Crystal & Case & Method & Remark & Result \\
\hline
otherwise H-covered Si(001)-2×1 & reaction SiH2* → Si* + H2(g) (elimination from an adsorbed fragment; the group's H leaves with one of its own H atoms) bridging the two atoms of one dimer (Si and Si), 2.36 nm² cell & transition-state theory on HSE06-D3(BJ)//r²SCAN+rVV10 with a CCSD(T) cluster correction & not checked against measurements; a higher saddle may lie on the way & log10 of the rate constant of crossing the barrier in s⁻¹ (400 °C) -0.8; log10 of the rate constant of crossing the barrier in s⁻¹ (600 °C) 2.6; log10 of the rate constant of crossing the barrier in s⁻¹ (800 °C) 4.8; log10 of the rate constant of crossing the barrier in s⁻¹ (1000 °C) 6.3 \\
clean Si0.5Ge0.5(001)-(2×1) surface, pseudomorphically strained to Si (−2.0% strain) & reaction AsH3(g) → AsH2* + H* (dissociative adsorption) at the two atoms of one dimer (bare Si and bare Si), cell cross-section 2.36 nm² parallel to the surface & transition-state theory on rev-vdW-DF2//r²SCAN+rVV10 & r2SCAN+rVV10 missed its lab check on barriers; one random arrangement of the alloy & log10 of the rate constant of crossing the barrier in s⁻¹ (from the adsorbed state, 800 °C) 9.4; log10 of the rate constant of crossing the barrier in s⁻¹ (from the adsorbed state, 1000 °C) 9.9 \\
a-SiO2 surface, OH coverage 4.1 nm⁻² & reaction O-H* + (O)2WF4* → (O)3WF3* + HF (later ligand exchange; following O-H* + WF6 → O-WF5* + HF and then O-H* + O-WF5* → (O)2WF4* + HF; the grafted W is bonded to two O of the surface), cell cross-section 1.45 nm² parallel to the surface & transition-state theory on RPBE//r²SCAN+rVV10 & r2SCAN+rVV10 missed its lab check on barriers; a higher saddle may lie on the way; may be largely strain; one patch of a glass that a learned potential made & log10 of the rate constant of crossing the barrier in s⁻¹ (100 °C) -20.9; log10 of the rate constant of crossing the barrier in s⁻¹ (200 °C) -14.0; log10 of the rate constant of crossing the barrier in s⁻¹ (300 °C) -9.5; log10 of the rate constant of crossing the barrier in s⁻¹ (400 °C) -6.3 \\